Simulation summary

When NbMoS (P4/nmm) is calculated with r2SCAN+rVV10, the density is 7.43 g/cm³, the energy above competing phases is 150 meV/atom, the cohesive energy is 5.93 eV/atom and the states at Fermi level is 0.63 per eV per atom.
When Mn5Pd2 (Immm) is calculated with DFT (r2SCAN), the density is 7.84 g/cm³, the energy above competing phases is 5 meV/atom, the cohesive energy is 3.78 eV/atom and the states at Fermi level is 0.57 per eV per atom.
We ran DFT (r2SCAN) on FeGe (P4/mmm) and found that its density is 8.43 g/cm³, its energy above competing phases is 346 meV/atom, its cohesive energy is 3.98 eV/atom and its states at Fermi level is 0.52 per eV per atom.
When sodium strontium tantalum oxide (Na3Sr2TaO6) (#70) is calculated with DFT (r2SCAN), the density is 5.26 g/cm³, the energy above competing phases is 19 meV/atom and the cohesive energy is 5.31 eV/atom.
When LiGaAl2As2Se2 (#115) is calculated with r2SCAN+rVV10, the density is 4.01 g/cm³, the energy above competing phases is 16 meV/atom and the cohesive energy is 3.83 eV/atom.
We ran r2SCAN+rVV10 on tin telluride (Sn3Te4) (#166) and found that its density is 6.44 g/cm³, its energy above competing phases is -1 meV/atom, its cohesive energy is 3.17 eV/atom and its states at Fermi level is 0.56 per eV per atom.
Experimentally, Ge (Fd-3m) has a cohesive energy of 3.87 eV per atom. Experimentally, Ge (diamond, Fd-3m) has a density of 5.32 g/cm³ (298 K). We ran r2SCAN+rVV10 on T12-germanium and found that its density is 5.19 g/cm³ and its cohesive energy is 4.01 eV/atom.
We ran DFT (r2SCAN) on ThPt3 (P63/mmc) and found that its density is 18.01 g/cm³, its cohesive energy is 6.89 eV/atom and its states at Fermi level is 0.292 per eV per atom.
When CsMg3PTe2 (P42/mmc) is calculated with DFT (r2SCAN), the density is 3.52 g/cm³, the energy above competing phases is 124 meV/atom and the cohesive energy is 2.93 eV/atom.
We ran DFT (r2SCAN) on Hf9N8Te8 (#166) and found that its density is 9.19 g/cm³, its energy above competing phases is 53 meV/atom, its cohesive energy is 5.93 eV/atom and its states at Fermi level is 0.19 per eV per atom.
When Au2In3 intermetallic (#194) is calculated with DFT (r2SCAN), the density is 10.58 g/cm³, the energy above competing phases is 2 meV/atom, the cohesive energy is 3.09 eV/atom and the states at Fermi level is 0.36 per eV per atom.
We ran DFT (r2SCAN) on ytterbium scandium tantalum oxide (Yb2ScTaO6) (#2) and found that its density is 8.38 g/cm³, its energy above competing phases is 60 meV/atom and its cohesive energy is 6.74 eV/atom.
When molybdenum telluride (Mo2Te3) (#12) is calculated with r2SCAN+rVV10, the density is 7.60 g/cm³, the energy above competing phases is 72 meV/atom, the cohesive energy is 4.09 eV/atom and the states at Fermi level is 0.38 per eV per atom.
In the lab, LuAlO3 (perovskite, Pnma) shows a density of 8.34 g/cm³ (single crystal). When lutetium orthoaluminate (LuAlO3) (#206) is calculated with DFT (r2SCAN), the density is 7.39 g/cm³, the energy above competing phases is 43 meV/atom and the cohesive energy is 6.86 eV/atom.
We ran r2SCAN+rVV10 on Sr3Cd2As2Se2 (#58) and found that its density is 5.22 g/cm³, its energy above competing phases is 134 meV/atom and its cohesive energy is 3.59 eV/atom.
When cesium potassium molybdenum oxide (CsKMo3O10) (#62) is calculated with r2SCAN+U+rVV10, the density is 4.30 g/cm³ and the energy above competing phases is 18 meV/atom.
We ran DFT (r2SCAN) on BaNd2Sc2O7 (P42/mnm) and found that its density is 6.08 g/cm³ and its energy above competing phases is -32 meV/atom.
When Sn4B2O11 (#3) is calculated with DFT (r2SCAN), the density is 5.71 g/cm³, the energy above competing phases is 47 meV/atom and the cohesive energy is 5.35 eV/atom.
We ran DFT (r2SCAN) on LiCo14Ni6 intermetallic (#164) and found that its density is 8.73 g/cm³, its energy above competing phases is 35 meV/atom, its cohesive energy is 4.54 eV/atom and its states at Fermi level is 0.56 per eV per atom.
We ran DFT (r2SCAN) on La3Ge5 (P-62m) and found that its density is 6.50 g/cm³, its energy above competing phases is 25 meV/atom, its cohesive energy is 4.73 eV/atom and its states at Fermi level is 0.47 per eV per atom.
We ran DFT (r2SCAN) on Zr3C2Bi2 (#164) and found that its density is 8.18 g/cm³, its cohesive energy is 6.05 eV/atom and its states at Fermi level is 0.233 per eV per atom.
When Mn2Fe6GeAs7 (#6) is calculated with DFT (r2SCAN), the density is 7.43 g/cm³, the energy above competing phases is 64 meV/atom, the cohesive energy is 3.78 eV/atom and the states at Fermi level is 0.33 per eV per atom.
When lithium aluminum nitride (LiAlN) (#164) is calculated with DFT (r2SCAN), the density is 2.58 g/cm³, the energy above competing phases is 203 meV/atom and the cohesive energy is 4.20 eV/atom.
When magnesium cadmium telluride (MgCd7Te8) (#216) is calculated with r2SCAN+rVV10, the density is 5.52 g/cm³, the energy above competing phases is 1 meV/atom and the cohesive energy is 2.53 eV/atom.
When ZnAl3GeN5 (Cm) is calculated with DFT (r2SCAN), the density is 4.45 g/cm³, the energy above competing phases is 25 meV/atom and the cohesive energy is 5.10 eV/atom.
When Ca4SiTe2 (#122) is calculated with r2SCAN+rVV10, the density is 3.66 g/cm³, the energy above competing phases is 54 meV/atom and the cohesive energy is 3.95 eV/atom.
When CaNb2O6 (orthorhombic, Pbcn) is measured, the density is 4.78 g/cm³ (single crystal, X-ray density, X-ray diffraction). When calcium metaniobate (CaNb2O6) (#14) is calculated with DFT (r2SCAN), the density is 4.78 g/cm³, the energy above competing phases is -31 meV/atom and the cohesive energy is 6.68 eV/atom.
We ran DFT (r2SCAN) on scandium platinum germanide (Sc2PtGe) (#11) and found that its density is 7.78 g/cm³, its cohesive energy is 5.55 eV/atom and its states at Fermi level is 0.122 per eV per atom.
When MgPtCd intermetallic (#216) is calculated with DFT (r2SCAN), the density is 8.78 g/cm³, the cohesive energy is 3.31 eV/atom and the states at Fermi level is 0.295 per eV per atom.
We ran r2SCAN+rVV10 on rubidium gallium arsenide (Rb3Ga13As10) (#200) and found that its density is 5.13 g/cm³, its energy above competing phases is 58 meV/atom and its cohesive energy is 3.17 eV/atom.
We ran DFT (r2SCAN) on copper niobium oxide (CuNbO3) (#15) and found that its density is 4.71 g/cm³, its energy above competing phases is 47 meV/atom and its cohesive energy is 5.90 eV/atom.
We ran DFT (r2SCAN) on A15 V3Pt (#223) and found that its density is 10.48 g/cm³, its energy above competing phases is -22 meV/atom, its cohesive energy is 5.42 eV/atom and its states at Fermi level is 1.03 per eV per atom.